First-principles data

| formula | space group | case | theory | result |
|---|---|---|---|---|
| La4GeAsTe2 | P2/m | (111) surface | r2SCAN+rVV10 | vacuum work function 3.13 eV |
| Ca2FeO6Te | P21/c, No. 14 | - | r2SCAN+U | maximum magnetic moment on an individual atom 3.43 μ_B; net magnetization 0.00 T; energetic preference for ferromagnetism over the lowest-lying alternative ordering -10 meV per magnetic atom |